Simulation summary

With PET-OMAD-S (machine-learned potential), we obtain for Ta2MoHg in #225 a V/N of 17.4 Å3/atom.
With HSE06@PBE, we obtain for SnGe2SiO8 in #65 a theoretical minimum direct energy gap of 3.663 eV.
Calculations on Au6CdZrSe6 in R3 (-0.75% biaxial strain in the (0001) plane) with DFT-PBEsol yield an energy difference ΔE with respect to the unstrained lattice of 0.363 meV per atom and an average in-plane normal stress (+ tensile, − compressive) of -0.237 GPa.
With DFT-PBE, we obtain for L10 PtZn ((001)-plane biaxial strain: +2%, cell clamped out of plane) (remark: without LO-TO splitting) a highest Γ-point phonon frequency of 170 cm⁻¹.
Calculations on AuCo3In4 in #156 with vdW-DF-C09 yield a net spin moment of 0.49 Bohr magnetons per atom.
With DFT-PBE, we obtain for Li2GeWO6 in #148 a theoretical bandgap energy of 2.67 eV.
Calculations on InGa3TeSe3 in P3m1 with MACE-MPA-0+D3(BJ) (machine-learned potential) yield a V/N of 26.9 Å3/atom.
With DFT-PBEsol, we obtain for ScCu2InO4 in #12 a B0 of 140 GPa.